DFT results

formula	space group	system	method	remark	result
cubic Cu2Te	-	-	r²SCAN+rVV10	-	volume per atom 18.8 Å³/atom
La2YCuO5	P21/m	-	r²SCAN	-	volume per atom 17.0 Å³/atom
FeLi3N2	Ia-3	-	r²SCAN	-	bulk modulus 104 GPa
Ge2IrO6	P42/mnm	-	r²SCAN	the magnetic order is undecided	magnetic moment per atom 0.00 μ_B/atom
HfBa2O4	I4/mmm	-	r²SCAN	-	shear modulus μ 62 GPa; Young's modulus E 159 GPa
CuY3Te5	Cmcm	-	r²SCAN, quasi-harmonic to first order	-	r²SCAN orientation-averaged coefficient of linear thermal expansion at room temperature 13.9 ppm/K; average linear thermal expansion coefficient from 300 to 1000 K calculated with r2SCAN 14.2 ppm/K; r2SCAN-calculated mean Grüneisen constant at room temperature 1.07; isochoric temperature derivative of pressure at room temperature from r2SCAN 1.31 MPa/K
AgPt3O	C2/m	-	r²SCAN	-	volume per atom 14.8 Å³/atom
NiS	Fm-3m	(311) face	r²SCAN	-	work function φ 5.54 eV
ZrBaF6	Fm-3m	-	r²SCAN	-	shear modulus μ 14 GPa; Young's modulus E 38 GPa
La4AsO2	I4/mmm	-	r²SCAN+rVV10	-	density ρ 6.76 g cm⁻³; E_hull (compound itself excluded from the hull) 165 meV atom⁻¹; cohesive energy per atom 5.82 eV atom⁻¹; Fermi-level density of states 0.50 per eV per atom
V2MoIn	Fm-3m	(100) surface	r²SCAN	-	work function φ 4.08 eV
Pd2Fe3NaO9	R-3c	-	r²SCAN+U, by a search for non-collinear orders	-	total magnetic moment allowing for noncollinear order 0.00 μB per formula unit
Sr3NiO4	Pnnm	-	r²SCAN+U	-	density ρ 5.40 g cm⁻³; E_hull (compound itself excluded from the hull) 39 meV atom⁻¹
Ti3Hf2N4	P-3m1	-	r²SCAN	-	ΔH_f -1.73 eV atom⁻¹
Be7B2C3	R3m	-	r²SCAN	-	density ρ 2.48 g cm⁻³; E_hull (compound itself excluded from the hull) 68 meV atom⁻¹; cohesive energy per atom 5.33 eV atom⁻¹
V3Ti2P5	Pmma	-	r²SCAN+rVV10	-	volume per atom 14.7 Å³/atom